Crystal & Symmetry & System & Method & Remark & Result & experiment \\
\hline
Bi2TeS2 & R3m & interstitial H, in the growth that favours it most & r²SCAN+rVV10 with HSE06 band edges & - & formation energy at the VBM for charge state +1 0.15 eV; formation energy at the VBM for charge state 0 1.31 eV; formation energy at the VBM for charge state -1 2.55 eV & - \\
In2O3 & Ia-3 & Mg migration by the interstitial mechanism, bixbyite, charge +2 & HSE06 & - & ΔEm for 3D migration 1.06 eV & - \\
Ga4SnS7 & Pc, #7 & Ga_{Sn} & r²SCAN with HSE06 band edges & further charges may be stable & luminescence band width at 300 K for capture of an electron by the defect with charge 0 0.59 eV & - \\
tetragonal Heusler Rh2FeSb & - & - & r2SCAN & - & total magnetic moment per atom 0.9 Bohr magnetons per atom & Rh2FeSb (phase not stated): saturation moment per atom = 0.7 μB (77 K, in 7 kOe) \\